DFT results

We ran r2SCAN+rVV10 on the etch step (*O)3Si(OH) + HI(g) → (*O)3SiI + H2O(g) (HI replacing OH) on silanol-terminated alpha-cristobalite SiO2 (101) surface, 4.9 OH nm⁻², all single silanols (cell area 1.63 nm²) (remark: not checked against measurements) and found that its adsorption energy of the unreacted molecule (negative = exothermic) is -0.30 eV, its reaction energy at infinite separation of both reactants and products is 0.47 eV, its overall reaction energy at the most favorable site found, separated reactants to separated products is 0.40 eV, its ΔE_rxn (separated reactants → adsorbed products, before desorption) is -0.10 eV and its energy to desorb the gaseous product is 0.57 eV.